First-principles data

Sc on Hf's site next to interstitial H in monoclinic HfO2 (P21/c) (net spin 1 μB at charge -1 and 0 μB at charge -2) was studied in r2SCAN (remark: one charge is never the lowest (negative U); the pair isn't bound at some charges; one vibration describes it poorly; the host also self-traps holes; from an extrapolated curve; such barriers missed their lab check, and real ones can be far lower), where its Marcus barrier height for hole trapping at the defect with charge -2 equals 0.00 eV.
Within HISS, a sulfur-vacancy complex (V_Si–S_Si) in diamond cubic silicon (net spin 0 μB at charge 0 and 1 μB at charge -1) (remark: the spin is unsure; a lower electronic state was found; other motions may carry the capture; the carrier changes its orbital on the way; such barriers missed their lab check, and real ones can be far lower) is found to have a Marcus barrier height for hole trapping at the defect with charge -1 of 1.05 eV.
Within r2SCAN, Os on Si's site in α-quartz SiO2 (P3221) (net spin 1 μB at charge +1 and 0 μB at charge 0) (remark: the spin is unsure; such barriers missed their lab check, and real ones can be far lower) is found to have a Marcus barrier height for electron trapping at the defect with charge +1 of 2.09 eV and a Marcus barrier height for hole trapping at the defect with charge 0 of 0.49 eV.
Sulfur at the oxygen position (S_O) in bixbyite indium oxide (net spin 0 μB at charge +6 and 1 μB at charge +5) was studied in DD-r2SCAN (remark: it has rearranged away from the named sites; the same atoms are lower as another defect; a lower electronic state was found; one charge is never the lowest (negative U); an unsure charge correction; one vibration describes it poorly; the host also self-traps holes; from an extrapolated curve; such barriers missed their lab check, and real ones can be far lower), where its Marcus barrier height for hole trapping at the defect with charge +5 equals 0.10 eV.
Silver at the zinc position (Ag_Zn) in wurtzite zinc oxide (#186) (net spin 2 μB at charge +1 and 1 μB at charge 0) was studied in HSE06 (remark: such barriers missed their lab check, and real ones can be far lower), where its Marcus barrier height for electron trapping at the defect with charge +1 equals 1.35 eV, its classical barrier to hole trapping by the defect in charge state 0, from configuration-coordinate curves equals 0.03 eV and its Marcus barrier height for hole trapping at the defect with charge 0 equals 0.03 eV.
Within HISS, iridium at the gallium position (Ir_Ga) in CuAu-type InGaAs₂ (net spin 0 μB at charge +2 and 1 μB at charge +1) (remark: such barriers missed their lab check, and real ones can be far lower) is found to have a Marcus barrier height for electron trapping at the defect with charge +2 of 0.71 eV, a classical barrier to hole trapping by the defect in charge state +1, from configuration-coordinate curves of 0.03 eV and a Marcus barrier height for hole trapping at the defect with charge +1 of 0.03 eV.
Substitutional nitrogen (N_Ge) in diamond-cubic germanium (#227) (net spin 1 μB at charge 0 and 0 μB at charge -1, in a metastable form at charge 0) was studied in HSE06 (remark: other motions may carry the capture; from an extrapolated curve; such barriers missed their lab check, and real ones can be far lower), where its Marcus barrier height for electron trapping at the defect with charge 0 equals 0.01 eV.
Within HISS, rhodium at the zirconium position (Rh_Zr) in monoclinic zirconia (net spin 1 μB at charge 0 and 0 μB at charge -1) (remark: the host also self-traps holes; such barriers missed their lab check, and real ones can be far lower) is found to have a Marcus barrier height for hole trapping at the defect with charge -1 of 0.46 eV.
Substitutional gallium (Ga_C) in cubic carbon (C) (#227) (net spin 2 μB at charge +1 and 1 μB at charge 0) was studied in r2SCAN (remark: the carrier changes its orbital on the way; one charge would lose its carrier to a band; such barriers missed their lab check, and real ones can be far lower), where its Marcus barrier height for hole trapping at the defect with charge 0 equals 0.08 eV.
Gallium at the silicon position (Ga_Si) in 4H-silicon carbide (on the hexagonal site of Si, net spin 1 μB at charge 0 and 0 μB at charge -1) was studied in HISS (remark: the carrier changes its orbital on the way; such barriers missed their lab check, and real ones can be far lower), where its Marcus barrier height for hole trapping at the defect with charge -1 equals 0.00 eV.
A vacancy of N in wurtzite GaN (P63mc) (net spin 0 μB at charge +3 and 1 μB at charge +2) was studied in r2SCAN (remark: one charge is never the lowest (negative U); one charge would lose its carrier to a band; such barriers missed their lab check, and real ones can be far lower), where its Marcus barrier height for electron trapping at the defect with charge +3 equals 0.86 eV, its classical barrier to hole trapping by the defect in charge state +2, from configuration-coordinate curves equals 0.26 eV and its Marcus barrier height for hole trapping at the defect with charge +2 equals 0.26 eV.
Within HSE06, Li on Ga's site in β-Ga2O3 (C2/m) (on the Ga site with 4 O neighbours at a mean 1.84 Å, net spin 2 μB at charge 0 and 1 μB at charge -1) (remark: the carrier changes its orbital on the way; such barriers missed their lab check, and real ones can be far lower) is found to have a Marcus barrier height for electron trapping at the defect with charge 0 of 0.68 eV.